DFT-PBEsol run on wurtzite BeO doped with 8.33% Zn on the cation sites, zero stress, one Be44Zn4O48 special quasirandom structure (SQS) (remark: not checked against measurements) finished: piezoelectric coupling coefficient k_t^2 = 0.7 %
DLPNO-CCSD(T)/CBS//B3LYP-D4 plus ωB97M-V/SMD solvation run on Si-O bond breaking by HF2⁻(aq) in a cluster model of hydrogen silsesquioxane (SiH3-OSiH3), associative pathway, 3 additional explicit waters, etchant concentration 1 mol/L (remark: this method missed its lab check) finished: Gibbs free energy of the reactant complex relative to the separated reactants at 25 °C = 36.6 kJ/mol, G_rel of the 1st TS (Si–F formation with 2-fold H transfer, 25 °C, separated reactants as reference) = 69.9 kJ/mol, relative Gibbs energy of the intermediate adduct (25 °C, separated reactants taken as zero) = 36.4 kJ/mol, relative Gibbs energy of TS2 at 25 °C (Si-O cleavage and 2 H transfers, separated reactants set to zero) = 53.9 kJ/mol, ΔG_PC relative to isolated reactants (T = 25 °C) = 9.7 kJ/mol
transition-state theory on rev-vdW-DF2//r2SCAN+rVV10 run on clean Cu(111), dichlorobis(cyclopentadienyl)hafnium adsorbed, 0.88 nm² supercell (remark: this method missed its lab check on desorption) finished: Arrhenius parameter E_a of molecular desorption at 250 °C = 0.66 eV, log10 of the first-order rate constant for molecular desorption in s⁻¹ at 150 °C = 9.3, log10 of the first-order rate constant for molecular desorption in s⁻¹ at 250 °C = 10.9, log10 of the first-order rate constant for molecular desorption in s⁻¹ at 350 °C = 11.9, log10 of the first-order rate constant for molecular desorption in s⁻¹ at 450 °C = 12.6
HSE06 (relaxed in HSE06) run on single N-for-O substitution in an amorphous oxide with cation composition In:Ga:Zn = 10:1:1, fourfold oxygen site, In–O bonds of 2.11, 2.18, 2.20 and 2.44 Å before substitution, ε_F at the CBM, ½N2 and ½O2 as references (remark: a learned potential made the glass; not checked against measurements, and a related check on crystals missed; one site in one model) finished: E_form, charge state +1 = 4.56 eV, E_form, charge state 0 = 4.66 eV, E_form, charge state -1 = 4.23 eV
r2SCAN+rVV10 run on GaN in the NaCl (B1) structure with 18.8% hafnium on the metal sites and compensating metal vacancies on 6.25% of them, zero stress, one Ga36Hf9N48 special quasirandom structure (SQS) (remark: not checked against measurements) finished: cell length a = 4.307 Å
rev-vdW-DF2 run on α-cristobalite SiO2(101) surface with 4.9 single silanol groups per nm², band of the bend of OH bonded to Si (mixed with the bend of CH bonded to two C and Ru; 2 modes per cell) at the reacting site after the step O-H* + Ru(EtCp)(dmpd) → O-Ru(EtCp)* + Hdmpd (dmpd = 2,4-dimethylpentadienyl), cell area 1.6 nm² (remark: not checked against measurements; the product may have lower forms) finished: infrared band strength per cell for out-of-plane polarisation = 28 km/mol
DFT (r2SCAN) run on N on O's site in amorphous InGaZnO4, at an O site originally bonded to In at 2.06 Å, Zn at 2.16 Å, In at 2.21 Å, In at 2.24 Å, Fermi level at the conduction band minimum, against ½N2 and ½O2 (remark: a learned potential made the glass; not checked against measurements, and a related check on crystals missed; one site in one model; the holes would rather be in the valence band) finished: E_form, charge state +1 = 6.24 eV
LAK on r2SCAN geometries run on amorphous In-Ga-Zn oxide (In:Ga:Zn = 2:1:2), Ga atom (bonded to 5 O; 2.77 Å from the defect) at interstitial H (charge -1; as a hydroxyl; nearest metals Zn at 2.4 Å, Ga at 2.5 Å, Ga at 2.6 Å, In at 2.8 Å and Ga at 2.8 Å) (remark: such values missed their lab check; a learned potential made the glass; the structure isn't a minimum in HSE06; it may ionize in a larger cell; metals trap two of the electrons, and in HSE06 such forms are almost never as stable as charge +1; includes a lasting rearrangement of the glass) finished: ⁷¹Ga quadrupole coupling C_Q (eQV_zz/h) = 7.8 MHz
DFT (r2SCAN) run on the Si vacancy on Pd/Si-terminated Fe2P-type Pd2Si(10-10), ideal cut, lowest-energy termination (remark: not checked against measurements; the vibrations may not be converged with the k-points; the crystal distorts easily, so it may depend on the cell; may be far off, as the crystal is nearly unstable) finished: Vineyard prefactor for hopping along [001] = 15 THz
rev-vdW-DF2//r2SCAN+rVV10 run on chlorinated m-HfO2(-111) with 9.2 Cl/nm², reaction Hf* + CO(g) → Hf(CO)* at a top Hf atom (originally bonded to 4 O and 3 Cl), 1.31 nm² surface cell (remark: not checked against measurements; includes the strain of a crowded layer; may include a rearrangement of the surface) finished: ligand uptake energy (negative = exothermic) = -0.90 eV
ωB97M-V/SMD//B3LYP-D4 with no outer waters run on aqueous [VCl2(OH)(H2O)3], octahedral, triplet finished: net atomic charge of vanadium from intrinsic atomic orbitals = 1.30 e, mean IAO charge of the coordinated chlorine atoms = -0.64 e, mean IAO charge of the aqua ligands = 0.14 e, hydroxide ligand IAO charge = -0.45 e, IAO charge on the most positive H = 0.435 e, atomic spin population of vanadium = 2.01
DFT (r2SCAN) run on amorphous phase of In-Ga-Zn-O with 1:1:2 cation stoichiometry, Ga atom (bonded to 6 O; 3.71 Å from the defect) at an O vacancy (charge 0; the missing O was bonded to 1 In, 1 Ga and 2 Zn; nearest metals Zn at 1.6 Å, Zn at 1.7 Å, In at 2.1 Å, Ga at 2.9 Å and Ga at 3.7 Å) (remark: such values missed their lab check; a learned potential made the glass; includes a lasting rearrangement of the glass; the sign means little, as η is near 1) finished: ⁷¹Ga quadrupole coupling C_Q (eQV_zz/h) = -13.6 MHz, η_Q = 0.97